Simulation summary

LAK on r2SCAN geometries predicts that an In atom (bonded to 6 O; 3.74 Å from the defect) at an O vacancy holding one H (charge +1; as H on metal; the missing O was bonded to 3 In; nearest metals In at 2.0 Å, In at 2.3 Å, In at 2.3 Å, Zn at 3.0 Å and In at 3.4 Å) in amorphous indium zinc oxide with an atomic In:Zn ratio of 5:1 (remark: such values missed their lab check, which had only other elements; a learned potential made the glass) has a ¹¹⁵In quadrupolar coupling constant C_Q of 210 MHz.
rev-vdW-DF2 gives the band of the N-H stretch of weakly hydrogen-bonded NH bonded to Al and Hf (one mode per cell) at the reacting site before the step N-H* + N-Hf(NH2)3* → (N)2Hf(NH2)2* + NH3 (earlier: HfCl4 binds at N-H and loses Cl as HCl, then NH3 replaces the grafted group's Cl with NH2, releasing HCl (three times)) on AlN(10-10), with one NH2 on each top Al and one H on each top N (0.9 nm² cell) a harmonic normal-mode frequency of 3317 1/cm.
rev-vdW-DF2 with HSE06 band edges gives P on Ga's site in luzonite Ga3AlAs4 [P-43m] (an ordered alloy, with the pure elements as reservoirs) (remark: not checked against measurements) an energy of defect formation with the Fermi level at the gap centre of 2.36 eV and a preferred defect charge q with the electron chemical potential at mid-gap of 1 e.
DFT-PBEsol predicts that the band of the symmetric C-H stretch of CH3 bonded to Si (3 modes per cell) at the reacting site before the step O-SiMe3* + ZnEt2 → O-ZnEt* + SiMe3Et (earlier: SiMe3(NMe2) binds at O-H and loses NMe2 as HNMe2) on hydroxylated α-Al2O3(0001) surface with 15.3 bridging OH groups per nm² (1.4 nm² per periodic cell) (remark: not checked against measurements) has an absolute IR intensity A per cell (E-field perpendicular to the surface) of 1.7 km/mol.
r2SCAN+rVV10 gives a Pca2_1 Hf0.5Zr0.5O2(111) ferroelectric capacitor with Rh(111) electrodes under short-circuit boundary conditions (6 cation planes thick, ordered alloy, fcc Rh strained to fit the film, abrupt single-domain model, polarization counted from cubic fluorite, with 1/2 O added and 1/2 H added for each outermost cation at its top interface, polarized away from the top interface) (remark: not checked against measurements) a top-interface n-type SBH change from its stoichiometric value of 0.22 eV.
LAK on r2SCAN geometries gives a Ga atom (bonded to 5 O at 1.86 to 2.18 Å) in amorphous indium gallium oxide with an atomic In:Ga ratio of 2:1 (quenched, defect-free, sample ID 3) (remark: such values missed their lab check; a learned potential made the glass) a C_Q(⁷¹Ga) of 15.5 MHz.
PBEsol on r2SCAN geometries predicts that N on O's site (4.4 Å into the amorphous SiO2 from the electrode's outer plane; nearest its centre are N at 0.0 Å, Si at 1.7 Å and Si at 1.7 Å) in a stack of amorphous SiO2 film with Ru(0001) top and bottom electrodes and 1.1 × 10¹⁴ cm⁻² of extra oxygen (remark: atoms' shifts narrowly missed their lab check; one small model of the interface) has an initial-state ΔBE(Si 2p) due to the defect (avg. of 2 atoms, 1.7 Å from defect center) of -1.56 eV, a defect-induced O 1s BE shift without final-state effects (mean of 2 atoms 2.7 Å from the defect center, lower signed value of the 2 site types there) of -0.97 eV, a defect-induced chemical shift of the oxygen 1s binding energy (initial state, one atom, higher-valued of 2 environments at 2.7 Å from the defect centre) of -0.84 eV, an initial-state O 1s core-electron binding energy shift (ΔCEBE) induced by the defect on one atom lying 2.8 Å from its centre, the lower in value of 2 classes at that radius of -1.00 eV, a defect-induced chemical shift of the oxygen 1s binding energy (initial state, one atom, higher-valued of 2 environments at 2.8 Å from the defect centre) of -0.75 eV and a defect-induced O 1s core-level binding-energy shift without final-state effects, for an individual atom 2.9 Å from the defect centre of -0.87 eV.
DFT-r2SCAN predicts that Sn on Ti's site in TiC [Fm-3m] (remark: not checked against measurements) has a dissolution energy of Sn with elemental bulk Sn and Ti as reference states of 6.52 eV.
LAK on r2SCAN geometries predicts that an In atom (neighbours O at 2.06, 2.07, 2.07, 2.09 and 2.43 Å; nearest metal Ga at 2.94 Å; 2.76 Å from the defect) at interstitial H (charge +1; as a hydroxyl; nearest metals In at 2.5 Å, In at 2.6 Å, In at 2.8 Å, In at 2.9 Å and Ga at 3.1 Å) in amorphous oxide with a metal composition of In:Ga:Zn = 2:3:1 (remark: such values missed their lab check, which had only other elements; a learned potential made the glass) has a ¹¹⁵In quadrupolar coupling constant C_Q of 492 MHz and a η_Q of 0.37.
rev-vdW-DF2 predicts that the elementary step CHOH* → CH* + OH* over Al/Cu-terminated η2-CuAl(001) with lattice axes ordered b < c < a (remark: this method missed its lab check) has an activation barrier relative to the adsorbed reactant of 0.25 eV.
ωB97M(2) with measured sublimation enthalpies gives the reaction Ru(CH3)Cp(CO)2(g) + 8 CH3CH(CH3)OH(g) → Ru(s) + 8 CH3C(CH3)O(g) + 2 CO(g) + 6 CH4(g) (remark: the same calculation in ωB97M-V missed its lab check) a ΔH_rxn(298 K) of 0.13 eV.
PBE0-D3(BJ)/SMD//B3LYP-D4 predicts that the aqueous cleavage of the Si-N bond of SiF3-NHCH3 (a cluster model of SiCN) by acid hydrolysis with H3O⁺ (3 further explicit waters, etchant at 1 mol/L, associative path) (remark: this method missed its lab check; probably too high, as the hydronium must stay beside the bond) has a relative free energy of the product complex (PC) at 25 °C, with the sum of the isolated reactants set to zero of -68.4 kJ/mol.
HSE06 on r2SCAN geometries predicts that interstitial palladium atom at a 30° Shockley partial dislocation in germanium [Fd-3m] (Burgers vector 1/6⟨112⟩, line along ⟨110⟩, glide plane (111), core structure: glide set, with its core atoms paired along the line, one defect per 16.1 Å of line) (remark: the same calculation in r2SCAN missed its lab check in Si; an electronic state is unsure) has a dislocation binding energy of the defect with charge 0, positive if attractive of 0.74 eV.
r2SCAN+rVV10 + spin-orbit coupling gives an adatom of Ni on the Se face on free-standing monolayer MoSSe (Janus 2H) (remark: such values missed their lab check) a (0/1+) donor level above the valence band of -0.14 eV, a donor ionization energy (0/1+) of 1.73 eV and a charge-state transition energy E(+1/0) on the absolute vacuum scale of -5.95 eV.
optB86b-vdW on r2SCAN geometries predicts that Si on the Al site in purple gold [Fm-3m] (remark: not checked against measurements) has a dissolution energy of Si with elemental bulk Si and Al as reference states of 0.95 eV.
r2SCAN on HSE06 geometries gives Au on the Ga site in β-gallia (charge +1, spin 1/2, on the Ga site with 6 O at a mean 2.00 Å, about C1 symmetry, nucleus: Au with 6 O at 1.99 to 2.25 Å, part of the defect and with the most spin) (remark: transition-metal guests' couplings missed their lab check; the orbital term is left out, and may be large) an A_iso(¹⁹⁷Au) of -52.7 MHz and a ¹⁹⁷Au anisotropic hyperfine coupling b (A_∥ = a + 2b) of 17.4 MHz.
r2SCAN+rVV10 gives N2H4 at the mono-H-terminated Si(110) surface, one H per topmost Si (molecularly adsorbed at 0.80 per nm²) an energy cost of deforming the surface to its adsorbed geometry of 0.02 eV, an E(adsorbate in adsorbed geometry) − E(relaxed free adsorbate) of 0.00 eV, an adsorbate-surface interaction energy relative to the deformed fragments of -0.28 eV, a change in nonlocal dispersion energy on adsorption of -0.13 eV, a ZPE change on adsorption of 0.03 eV and a highest harmonic vibrational frequency of the adsorbate of 3545 1/cm.
DD-PBE0 on HSE06 geometries gives Ba on Hf's site next to interstitial H in monoclinic HfO2 [P21/c] (charge 0, spin 1/2, about C1 symmetry, nucleus: Hf with 8 O at 2.04 to 2.88 Å, 2.15 Å from the atom with the most spin) (remark: this charge is never the stable one) a Voronoi atomic spin population ρ of -0.007 electrons.
r2SCAN + harmonic transition-state theory gives He diffusing interstitially in iridium monosilicide [Pnma] (fast direction [010], He kicking out Si, p_He = 1 bar, dilute-solution limit without compound formation) (remark: not checked against measurements; the barrier within one plane is at rougher settings; one hop wasn't confirmed by a DFT saddle, so a barrier may be higher) a log₁₀ of the permeability Φ (atoms m⁻¹ s⁻¹) at 100 °C of -45.2, a log₁₀ of the permeability Φ (atoms m⁻¹ s⁻¹) at 400 °C of -17.8 and a log₁₀ of the permeability Φ (atoms m⁻¹ s⁻¹) at 800 °C of -5.1.
DFT-HSE06 predicts that Au at an interstitial site in ordered Hf0.5Zr0.5O2 [P2_1] (alloy with ordered site occupancies) (remark: the guest may have taken a host atom's site; this charge state isn't settled) has a nearest-neighbour Au–Zr distance, charge state -2 of 2.46 Å.
ωB97X-D3(BJ) gives the product complex of Zr(N(CH3)2)4 + HI → Zr(N(CH3)2)3I + HN(CH3)2 (gas-phase protolysis) (spin-zero state) an entropy relative to the separated reactants at 298 K and 1 bar of -163.1 J/(mol K) and a sum of Hirshfeld charges on the atoms of the first reactant of 0.15 e.
harmonic transition-state theory on r2SCAN+rVV10//rev-vdW-DF2 predicts that the reaction AlH3(N(CH3)3)* → AlH2(N(CH3)3)* + H* on Al/Rh-terminated RhAl(110) precovered with 5.9 Cl per nm² (slab cell with a surface area of 1.01 nm²) (remark: the same calculation in rev-vdW-DF2 missed its lab check on clean surfaces' barriers; the layer rearranges into a higher form than its reference, and a lower one may exist; may be too fast, as any rise to the separated fragments isn't counted) has a log10 of the forward rate coefficient in s⁻¹ at 200 °C of 11.3, a log10 of the forward rate coefficient in s⁻¹ at 300 °C of 11.6, a log10 of the forward rate coefficient in s⁻¹ at 400 °C of 11.9 and a log10 γ (reaction probability per gas-phase collision with the surface, no blocking by the layer, 300 °C) of 0.0.
harmonic transition-state theory on RPBE//rev-vdW-DF2 gives the surface reaction N2H4(ads) → 2 NH2(ads) on Mo(321) with CH2CHCH2 preadsorbed at a coverage of 2.7 nm⁻² (slab cell with a surface area of 1.11 nm²) a log10(k_rev/s⁻¹) at 300 °C, per site at unit coverages of -13.7.
DLPNO-CCSD(T)/CBS//B3LYP-D4 plus ωB97M-V/SMD solvation predicts that Si-H oxidation of SiH(OH)2-H by H2O2(aq) (3 further explicit waters, etchant at 1 mol/L, a second alternative to the lowest path found, multistep oxidation) (remark: this method missed its lab check) has a ΔG‡(25 °C, largest rise from reactants or any earlier minimum) of 125.6 kJ/mol.
r2SCAN+rVV10//rev-vdW-DF2 gives the reaction SiFN(CH3)2* → N(CH3)2* + SiF* on Si/Ti-terminated Ti5Si3(0001) (remark: not checked against measurements; run without spin, with rev-vdW-DF2's change with spin added; the program warned about an electronic state) a ΔE_rxn (species adsorbed separately) of 0.21 eV.
transition-state theory on r2SCAN+rVV10 predicts that Al/Cu(110) (single adatom, 3% biaxial compression) (remark: not checked against measurements; the adatom is metastable, as it's lower once it enters or rearranges the surface; the prefactor is assumed, and may be tenfold off; only a scale, as the barrier is under 3 kT) has a single-path hopping rate in the most favourable direction at 400 °C of 5.9e+11 s⁻¹.
HSE06 (relaxed in HSE06) gives substitutional Cl on the O site in amorphous Ga-Zn-O (Ga:Zn = 5:1) (avg. over sites) (remark: a learned potential made the glass; not checked against measurements) a (1−/1+) transition level below the conduction band of 0.04 eV.
RPBE//rev-vdW-DF2 gives SiH3SiH2 on Ni/Si-terminated NiSi(111) in the presence of preadsorbed PF3 (2.6 × 10¹⁴ cm⁻²) (slab cell with a surface area of 1.16 nm²) (remark: the same calculation in rev-vdW-DF2 missed its lab check on clean surfaces) a formation energy w.r.t. SiH4(g) + H2(g) of 0.18 eV and a change in adsorption energy relative to the clean surface (positive = weaker binding) of 0.56 eV.
r2SCAN+rVV10 gives one H2 molecule in amorphous GeSe2 (at one cell's lowest site, centred 3.45 Å from the nearest atom of the undisturbed glass, closest contact H to Se 3.25 Å, at rest) (remark: a learned potential made the glass) a molecular Bader charge of -0.02 e, a molecular bond length d of 0.748 Å, a Δr_max of the host atoms of 0.10 Å and a glass strain energy of 0.00 eV.
DFT-HSE06 predicts that vacancy–substitutional complex V_S–Ni_Mo in a freestanding 2H-MoS2 sheet (remark: a hybrid suits the metal reservoir poorly; not checked against measurements) has a formation energy when neutral (from fcc Ni, bcc Mo and α-S) of 5.72 eV.
DFT-HSE06 predicts that a Ga vacancy near the GaN(1-100)/SiO2 interface (0.6 Å from interface 2 on the GaN side, at a site with 3 N and 1 O nearest neighbours) (remark: one site in one model; a nearby site is lower; a lower state of another sort isn't counted; includes a wider rearrangement of the stack; not converged with the cell's size; this method missed its lab check) has a defect effective U parameter centered on charge state -1 of -0.40 eV and a defect effective U parameter centered on charge state -2 of -0.26 eV.
r2SCAN on HSE06 geometries predicts that N on the O site complexed with N on the O site in hafnium orthosilicate [I4_1/amd] (charge -1, spin 1/2, about C1 symmetry, nucleus: O with 1 Si at 1.62 Å and 2 Hf at 2.18 to 2.23 Å, 2.85 Å from the atom with the most spin) (remark: this charge is never the stable one; in a test radical the isotropic part was over 25% off the all-electron value) has an isotropic part of the ¹⁷O hyperfine tensor of -8.12 MHz and an axial component of the ¹⁷O hyperfine tensor, (A∥ − A_iso)/2 of -2.76 MHz.